First-principles data

We ran DFT (r2SCAN) on an O atom (bonded to 2 Ga and 1 Zn at 1.86 to 2.10 Å) in non-crystalline Ga-Zn oxide of metal composition Ga:Zn = 1:2 (defect-free, melt-quenched sample 6) (remark: such values missed their lab check; a learned potential made the glass) and found that its quadrupole coupling C_Q of ¹⁷O is 6.22 MHz and its field-gradient asymmetry η is 0.02.